HgSb$_2$F$_{12}$ [No. 2] was studied in r2SCAN+rVV10, where its electron effective mass m* along a direction tilted 20° from the reciprocal axis b* equals 0.61 m_0, its m$_e$* at 14° from a equals 0.69 m_0 and its effective electron mass along c* equals 1.0 m_0.
Within r²SCAN, Au$_3$Cu$_2$Ti [No. 123] is found to have a ρλ figure of merit along the worst transport axis of 13.1 ×10⁻¹⁶ Ω m² and a current spin polarization of 2 %.
Within r2SCAN+U shifted to the HSE06 gap, Fe$_4$Mn$_5$O$_{12}$ [No. 2] is found to have a refractive index at 589 nm in a direction 31° from the b axis of 2.71, a refractive index at 589 nm at 36° to the c axis of 2.76 and an index of refraction at 17° to the a-axis for a wavelength of 589 nm of 2.86.
PdRh2Te4 [C2/m] was studied in r²SCAN, where its R at λ = 450 nm equals 49 %, its R at λ = 550 nm equals 56 %, its R at λ = 633 nm equals 61 % and its R at λ = 650 nm equals 61 %.
Au$_4$Ti [No. 87] was studied in r²SCAN, where its B$_0$ equals 158 GPa.
The Mössbauer signal from 121Sb nuclei in AlNi$_2$Ti$_2$Sb [No. 122] was studied in r²SCAN, where its isomeric shift of Sb referred to InSb equals 2.71 mm/s, its signed quadrupole coupling constant (QCC) of Sb equals -1.09 mm/s, its V$_{zz}$ at the Sb nucleus equals 2.48 ×10²¹ V/m² and its Sb quadrupolar asymmetry parameter η$_Q$ equals 0.00.
Mg8AgSn2 [C2/m] was studied in r²SCAN, where its ρλ figure of merit along the worst transport axis equals 20.2 ×10⁻¹⁶ Ω m².
ScSeO$_4$H [No. 2] was studied in r2SCAN shifted to the HSE06 gap, where its n$_∞$ equals 1.82, its electronic dielectric constant equals 3.31, its n(589 nm) equals 1.85, its static electronic birefringence equals 0.081, its birefringence (λ = 589 nm) equals 0.087 and its Abbe value equals 39.